Simulation summary

| compound | symmetry | case | functional | remark | initial-state As 3d core-level binding-energy shift relative to the perfect crystal, averaged over 3 atoms 3.1 Å from the defect center [eV] | initial-state As 3d core-level binding-energy shift relative to the perfect crystal, averaged over 4 atoms 4.1 Å from the defect center [eV] |
|---|---|---|---|---|---|---|
| zinc-blende GaAs | F-43m | C on As's site next to interstitial Li, charge 0 | r²SCAN | such values missed their lab check; one k-point can split like atoms by about 0.3 eV | 0.05 | -0.03 |